Calculated properties

1. free-standing (101) slab of polar orthorhombic (Pca21) HfO2 with 8 cation layers, polar axis [001], 3 added O (peroxo) per side per 36 Å² cell: r2SCAN+rVV10 (remark: not checked against measurements; it may have no barrier to the lower form; only metastable) ⟨q_Bader⟩ of cations in cation layer 7 (numbered from the surface that P points to) 2.64 e, ⟨q_Bader⟩ of cations in cation layer 8 (numbered from the surface that P points to) 2.62 e
2. vacant Ge site near the interface between a SiO2 layer and the underlying Si0.75Ge0.25(001) held at the in-plane lattice constant of Si, 7.7 Å from interface 1 on the Si0.75Ge0.25 side, at a site with 1 Ge and 3 Si nearest neighbours: hybrid DFT (HSE06) (remark: one site in one model; one charge is only metastable; this method missed its lab check) (+1/0) charge transition level above the VBM of Si0.75Ge0.25 -0.01 eV, E_C − E_t (+1/0, Si0.75Ge0.25) 0.92 eV, +1/0 trap level above the valence band edge of amorphous SiO2 3.71 eV, E_C − E_t (+1/0, a-SiO2) 3.76 eV
3. manganese cluster containing 3 atoms on alpha-cristobalite SiO2(101), single silanol density 4.9 per nm², adsorption only, no surface reaction: rev-vdW-DF2 (remark: the same calculation in r2SCAN+rVV10 missed its lab check; rests on an intact structure that is metastable against reacting with the surface) energy of the heaped or upright form less the flat-lying form 0.17 eV
4. a-InGaZnO4 model prepared by cooling at 270 K/ps, O atom (of a hydroxyl; neighbours In at 2.15 Å (which has 5 O), In at 2.18 Å (6 O), In at 2.43 Å (7 O); H at 0.978 Å; 0.98 Å from the defect) at interstitial H (charge +1; as a hydroxyl; nearest metals In at 2.6 Å, In at 2.7 Å, In at 2.8 Å, Ga at 2.8 Å and Zn at 2.9 Å): DFT (r2SCAN) (remark: such values missed their lab check; a learned potential made the glass; includes a lasting rearrangement of the glass) ¹⁷O quadrupole coupling C_Q (eQV_zz/h) -5.17 MHz, quadrupolar asymmetry parameter η_Q 0.61